Computed values

Cu2CdSiTe4 [No. 40] was studied in PET-OMat-S+D3(BJ) (machine-learned potential), where its formation energy per atom equals -0.07 eV atom⁻¹.
Ir3Au5 [P4/mmm] was studied in r²SCAN+rVV10 (remark: doubtful: it includes the strain energy of another functional's geometry), where its formation energy per atom equals 0.42 eV atom⁻¹.
Zr6IrBiSb [No. 189] was studied in DFT (PBEsol), where its formation energy per atom equals -0.64 eV atom⁻¹.
Within DFT-LDA, Ti6C [No. 162] is found to have a formation energy per atom of -0.24 eV atom⁻¹.
Within DFT (PBEsol), CaZrWO6 [No. 149] is found to have a formation energy per atom of -2.91 eV atom⁻¹.
LiScTiCoCu2Al3 [Pm] was studied in r2SCAN meta-GGA, where its formation energy per atom equals -0.31 eV atom⁻¹.
Within DFT (PBEsol), Sc4InAl2N7 [No. 166] is found to have a formation energy per atom of -1.48 eV atom⁻¹.
Within MACE-MPA-0 (machine-learned potential), Ni7GaAs2 [I4/mmm] is found to have a formation energy per atom of -0.26 eV atom⁻¹.
AgSe2O5 [No. 15] was studied in optB88-vdW (remark: doubtful: it includes the strain energy of another functional's geometry), where its formation energy per atom equals -0.44 eV atom⁻¹.
LaIrRhPt3 [Imma] was studied in r²SCAN+rVV10, where its formation energy per atom equals -0.64 eV atom⁻¹.
Ba4PtAu [C2/m] was studied in BEEF-vdW, where its formation energy per atom equals -0.64 eV atom⁻¹.
La4ZnPdN4 [Cmmm] was studied in SCAN (remark: doubtful: it includes the strain energy of another functional's geometry), where its formation energy per atom equals -1.29 eV atom⁻¹.
Ni2Pd2Au3In2 [No. 2] (P-1 chemical order, 57% hetero-pairs) was studied in HSE06 hybrid DFT (remark: doubtful: it includes the strain energy of another functional's geometry), where its formation energy per atom equals -0.26 eV atom⁻¹.
Within r²SCAN+SOC, Hf6CN2 [No. 162] is found to have a formation energy per atom of -1.17 eV atom⁻¹.
Within r2SCAN meta-GGA, Ni3InSn3 [No. 8] (remark: doubtful: it includes the strain energy of another functional's geometry) is found to have a formation energy per atom of -0.16 eV atom⁻¹.
Within BEEF-vdW, Co2Nb3Ge4 [No. 12] (remark: doubtful: it includes the strain energy of another functional's geometry) is found to have a formation energy per atom of -0.17 eV atom⁻¹.
Mg3Cd2ZnTe6 [No. 115] was studied in BEEF-vdW, where its formation energy per atom equals -0.67 eV atom⁻¹.
Ni7Ag [Fmm2] was studied in r2SCAN meta-GGA (remark: doubtful: it includes the strain energy of another functional's geometry), where its formation energy per atom equals 0.19 eV atom⁻¹.
In7N2P5 [No. 119] was studied in SG4, where its formation energy per atom equals 0.01 eV atom⁻¹.
Within DFT (PBEsol), Cd2GeTe4 [I-42m] is found to have a formation energy per atom of -0.19 eV atom⁻¹.
Within r²SCAN-L, Nb2Mo5 [No. 12] (remark: doubtful: it includes the strain energy of another functional's geometry) is found to have a formation energy per atom of -0.10 eV atom⁻¹.
P8Te9 [No. 166] was studied in r²SCAN+D3(BJ), where its formation energy per atom equals 0.23 eV atom⁻¹.
Within MS2, Cr5Ir [No. 123] (remark: doubtful: it includes the strain energy of another functional's geometry) is found to have a formation energy per atom of 0.30 eV atom⁻¹.
Within r2SCAN meta-GGA, Pb3GeHg2Te6 [No. 65] is found to have a formation energy per atom of -0.23 eV atom⁻¹.
Within PET-MAD-S 1.6 (machine-learned potential), TiNbRh6In4 [No. 65] (remark: doubtful: it relaxed to a cell whose proportions differ from the given one's by over 8%) is found to have a formation energy per atom of -0.60 eV atom⁻¹.
Within MS1, Sr2ZrPbO6 [No. 14] (remark: doubtful: it includes the strain energy of another functional's geometry) is found to have a formation energy per atom of -2.62 eV atom⁻¹.
Mg5Au3 [No. 65] was studied in r2SCAN meta-GGA, where its formation energy per atom equals -0.52 eV atom⁻¹.
Cu3In2Bi [No. 38] was studied in SevenNet-0 (machine-learned potential), where its formation energy per atom equals 0.14 eV atom⁻¹.
Within SevenNet-l3i5 (machine-learned potential), In6AlAs6P [No. 160] is found to have a formation energy per atom of -0.26 eV atom⁻¹.
Within BLYP, CaIr2Sn7 [No. 139] is found to have a formation energy per atom of -0.17 eV atom⁻¹.
Within PET-OMat-S (machine-learned potential), Pb3Hg2S4Se [R3m] is found to have a formation energy per atom of -0.31 eV atom⁻¹.
C16H8F2N2S2 [No. 14] was studied in HSE06+D3(BJ) (remark: doubtful: it includes the strain energy of another functional's geometry), where its formation energy per atom equals -0.10 eV atom⁻¹.